Simulation summary

RPBE predicts that normal Si-O bond near the interface of a-Al2O3 on a-SiO2 (0.4 Å into the amorphous Al2O3 from interface 1, total charge 0, reaction: Si-O + H2O → Si-OH + H-O) (remark: one path at one site in one model; not checked against measurements) has an energy of the initial state relative to the neutral site alone and H2O in the gas of -0.04 eV, an energy of the transition state relative to the neutral site alone and H2O in the gas of 2.51 eV and an energy of the final state relative to the neutral site alone and H2O in the gas of 0.41 eV.
RPBE gives a normally bonded Si-N pair near the polar-face 4H-SiC/nitrided SiO2 interface (1.2 Å into the 4H-SiC from interface 2, the C face, (000-1), of 4H-SiC against nitrided SiO2, total charge 0, reaction: among the atoms of Si-N + H2O, a step that breaks O-H and forms N-H and Si-O) (remark: one path at one site in one model; not checked against measurements) an energy of the initial state relative to the neutral site alone and H2O in the gas of 1.75 eV and an energy of the final state relative to the neutral site alone and H2O in the gas of 1.93 eV.